Calculated properties

According to r²SCAN molecular dynamics, one impact of a neutral 25 eV Ar atom on bare amorphous Al2O3 (θ = 0°, aim point 0.1 Å from the topmost Al, impact parameter 0.10 Å to an Al 0.5 Å below the top and 1.69 Å to an O at the top, T = 0 K) (remark: not checked against measurements; one trajectory, not a mean; a learned potential made the glass) has a kinetic energy of the reflected Ar of 1.33 eV, a share of its energy that the reflected Ar keeps of 5.3 %, an exit angle of the reflected Ar (from the normal) of 54 degrees and a scattering angle of the reflected Ar (from its incident direction) of 126 degrees.